Computed values

Formula & Space group & System & Functional & Remark & Result \\
\hline
diffusion of the pair of substitutional Cl and a vacancy on Si sites along the (211) twin boundary in C11b MoSi2 & - & - & RPBE & not checked against measurements & migration energy along [1$\bar{2}$0] 2.21 eV; migration energy along [21$\bar{5}$] 2.21 eV; lowest-direction migration energy relative to bulk 0.84 eV \\
diffusion of the pair of substitutional S and a vacancy on Ni sites along the coincidence interface of NiAl(110) with N-terminated wurtzite AlN(000-1) & - & 8:11 coincidence cell, rotation angle 12.4°, AlN strained by 3.7% and -2.7% & r2SCAN & this method missed its lab check; an idealized interface; a path might leave an antisite behind; a lower path may exist & migration energy along [001] 3.52 eV; migration energy along [1$\bar{1}$0] 2.46 eV; lowest-direction migration energy relative to bulk -0.42 eV; migration barrier in the easiest direction minus the bulk's, plus the segregation energy -4.18 eV \\
TaN & P$\bar{6}$2m, no. 189 & Rh diffusion by exchange with a vacancy, substituting for Ta, as a complex with a vacant Ta site & r2SCAN & not checked against measurements; activation energies built on it missed their lab check & migration energy along [001] 3.46 eV; upper-bound migration barrier for diffusion in the (001) plane 4.32 eV; upper bound on the migration barrier for three-dimensional diffusion 4.55 eV; peak energy of the highest impurity–vacancy exchange step, measured from the most strongly bound impurity–vacancy pair 0.95 eV \\
ZrSiO$_4$ & I4$_1$/amd, no. 141 & Cu interstitial migration, path: the lowest for long-range travel along one line, charge +2 & r2SCAN & not checked against measurements & activation energy for migration 0.31 eV; migration volume ΔV$_m$ = ∂E$_m$/∂P 0.8 Å3 \\
Al$_3$Ru$_2$ & I4/mmm, no. 139 & vanadium diffusion by exchange with a vacancy, substituting for Ru, as a complex with a vacant Ru site & optB86b-vdW on r2SCAN geometries & not checked against measurements; an upper bound; activation energies built on it missed their lab check & in-plane migration barrier, (001) plane 3.16 eV; upper bound on the migration barrier for three-dimensional diffusion 6.24 eV; peak energy of the highest impurity–vacancy exchange step, measured from the most strongly bound impurity–vacancy pair 2.72 eV \\
BN & F$\bar{4}$3m, no. 216 & Ga interstitial migration, path: the lowest for long-range travel, charge +1 & PBEsol & not checked against measurements & activation energy for migration 4.81 eV \\
diffusion of the pair of substitutional Ru and a vacancy on Al sites along the Σ3 (112)[1-10] symmetric tilt grain boundary in CsCl-type RhAl & - & - & RPBE & not checked against measurements; the defect's lowest form includes an antisite, and might come apart; a path might leave an antisite behind & migration energy along [1$\bar{1}$0] 2.41 eV \\
diffusion of the pair of substitutional Mn and a vacancy on Si sites in bulk C54 TiSi2 & - & - & PBEsol & not checked against measurements & diffusion barrier 0.74 eV \\
diffusion of the Al vacancy along the coincidence interface of Al3Sc(111) with N-terminated wurtzite AlN(000-1) & - & 4:13 coincidence cell, rotation angle 13.9°, AlN strained by 3.2% and 3.2% & RPBE & the same calculation in r2SCAN missed its lab check; an idealized interface & migration energy along [10$\bar{1}$] 0.77 eV; migration energy along [$\bar{1}$2$\bar{1}$] 0.80 eV; lowest-direction migration energy relative to bulk -0.13 eV; migration barrier in the easiest direction minus the bulk's, plus the segregation energy -0.75 eV \\
MoN & Pnma, no. 62 & Bi diffusion by exchange with a vacancy, substituting for Mo, with an Mo vacancy partner, cell setting b < c < a & RPBE on r2SCAN geometries & not checked against measurements; the perfect host can distort, which makes this less sure; a structure wasn't relaxed in its final electronic state; activation energies built on it missed their lab check & migration energy along [010] 3.07 eV; upper bound on the migration barrier for three-dimensional diffusion 3.57 eV; peak energy of the highest impurity–vacancy exchange step, measured from the most strongly bound impurity–vacancy pair 0.41 eV \\
AlIr & Pm$\bar{3}$m, no. 221 & Fe diffusion by exchange with a vacancy, substituting for Al, as a complex with a vacant Al site & RPBE on r2SCAN geometries & not checked against measurements; activation energies built on it missed their lab check & 3D migration barrier 2.52 eV; peak energy of the highest impurity–vacancy exchange step, measured from the most strongly bound impurity–vacancy pair 2.52 eV \\
Mo$_3$Si & Pm$\bar{3}$n, no. 223 & K diffusion by exchange with a vacancy, substituting for Mo, as a complex with a vacant Mo site & PBEsol on r2SCAN geometries & not checked against measurements; activation energies built on it missed their lab check & migration energy along [010] 4.22 eV; upper bound on the migration barrier for three-dimensional diffusion 4.65 eV; peak energy of the highest impurity–vacancy exchange step, measured from the most strongly bound impurity–vacancy pair 4.22 eV \\
Ti2CN & I41/amd & Pd migration by the vacancy mechanism, an ordered alloy, on Ti's site, paired with a vacancy of Ti & RPBE on r2SCAN geometries & not checked against measurements; activation energies built on it missed their lab check & 3D migration barrier 3.48 eV; peak energy of the highest impurity–vacancy exchange step, measured from the most strongly bound impurity–vacancy pair 1.49 eV \\
NiSi$_2$ & Fm$\bar{3}$m, no. 225 & Pd interstitial migration & r2SCAN & not checked against measurements & 3D migration barrier 1.59 eV; highest saddle-point energy along the Pd diffusion path relative to bulk Pd 3.36 eV \\
zinc-blende ZnS & F-43m & In migration by the interstitial mechanism, path: the lowest for long-range travel, charge +1 & PBEsol & not checked against measurements & activation energy for migration 0.32 eV \\
diffusion of the pair of substitutional S and a vacancy on Ni sites in bulk NiAl & - & - & r2SCAN+rVV10 & the same calculation in r2SCAN missed its lab check & diffusion barrier 2.93 eV \\
WC & P-6m2 & Au migration by the vacancy mechanism, on W's site, paired with a vacancy of W & r2SCAN & not checked against measurements; activation energies built on it missed their lab check & in-plane migration barrier, (001) plane 4.31 eV; upper bound on the migration barrier for three-dimensional diffusion 4.83 eV; peak energy of the highest impurity–vacancy exchange step, measured from the most strongly bound impurity–vacancy pair 3.15 eV \\
W & Pm$\bar{3}$n, no. 223 & Ge diffusion by exchange with a vacancy, substituting for W, as a complex with a vacant W site & PBEsol on r2SCAN geometries & not checked against measurements & 3D migration barrier 2.75 eV; peak energy of the highest impurity–vacancy exchange step, measured from the most strongly bound impurity–vacancy pair 1.49 eV; impurity–vacancy binding energy (positive if attractive) 0.42 eV \\
cubic BAs & F$\bar{4}$3m, no. 216 & migration of the Si$_{\mathrm{B}}$–V$_{\mathrm{B}}$ pair, path: the lowest for long-range travel, charge -2 & r2SCAN & not checked against measurements & activation energy for migration 3.70 eV; migration volume ΔV$_m$ = ∂E$_m$/∂P 2.7 Å3; strain derivative of the migration barrier for biaxial strain in the (001) plane (tensile positive), minimum over orientations -110 meV/%; biaxial strain sensitivity of the activation energy for migration, (001) plane, tension positive, signed maximum over orientations 78 meV/%; lowest (signed) strain coefficient of the migration energy among orientations, under uniaxial tension along [110] -62 meV/%; highest change in migration barrier per unit tensile strain over all orientations, uniaxial stress along [110] 66 meV/% \\
Re & P6$_3$/mmc, no. 194 & Fe diffusion by exchange with a vacancy, substituting for Re, as a complex with a vacant Re site & optB86b-vdW on r2SCAN geometries & not checked against measurements & 3D migration barrier 1.63 eV; peak energy of the highest impurity–vacancy exchange step, measured from the most strongly bound impurity–vacancy pair 1.63 eV; impurity–vacancy binding energy (positive if attractive) 0.04 eV \\
TiN & Fm$\bar{3}$m, no. 225 & Ir diffusion by exchange with a vacancy, substituting for Ti, as a complex with a vacant Ti site & optB86b-vdW on r2SCAN geometries & not checked against measurements; activation energies built on it missed their lab check & 3D migration barrier 3.78 eV; peak energy of the highest impurity–vacancy exchange step, measured from the most strongly bound impurity–vacancy pair 1.93 eV \\
diffusion of the Al self-interstitial along the coincidence interface of RuAl(110) with Si-terminated 3C-SiC(111) & - & 13:20 coincidence cell, rotation angle 16.1°, SiC strained by 0.8% and -1.3% & r2SCAN & this method missed its lab check; an idealized interface; the defect's lowest form includes an antisite, and might come apart; a path might leave an antisite behind & migration energy along [001] 2.64 eV; migration energy along [1$\bar{1}$0] 2.64 eV; lowest-direction migration energy relative to bulk 2.11 eV; migration barrier in the easiest direction minus the bulk's, plus the segregation energy -1.09 eV \\
cubic Y$_2$O$_3$ & Ia$\bar{3}$, no. 206 & vanadium interstitial migration, path: the lowest for long-range travel, charge +2 & PBEsol & not checked against measurements & activation energy for migration 2.33 eV; migration volume ΔV$_m$ = ∂E$_m$/∂P 4.0 Å3 \\
Ti & P63/mmc & Na migration by the vacancy mechanism, on Ti's site, paired with a vacancy of Ti & r2SCAN & not checked against measurements; a structure wasn't relaxed in its final electronic state & 3D migration barrier 0.69 eV; peak energy of the highest impurity–vacancy exchange step, measured from the most strongly bound impurity–vacancy pair 0.16 eV; impurity–vacancy binding energy (positive if attractive) 0.40 eV \\